At the PBEsol level, SiGe7 (P-43m) shows an enthalpy of mixing ΔH_mix with respect to pure Fd-3m silicon and Fd-3m germanium of 8.033 meV atom⁻¹.

According to r2SCAN, Si₃Ge₅ (P-43m) (remark: doubtful) has an enthalpy of mixing ΔH_mix with respect to pure Fd-3m silicon and Fd-3m germanium of 13.61 meV atom⁻¹.

At the LDA level, zinc-blende SiGe (remark: doubtful: it includes the strain energy of another functional's geometry) shows an enthalpy of mixing ΔH_mix with respect to pure Fd-3m silicon and Fd-3m germanium of 13.59 meV atom⁻¹.

According to rSCAN, SiGe₃ (P-4m2) (remark: doubtful: it includes the strain energy of another functional's geometry) has an enthalpy of mixing ΔH_mix with respect to pure Fd-3m silicon and Fd-3m germanium of 13.85 meV atom⁻¹.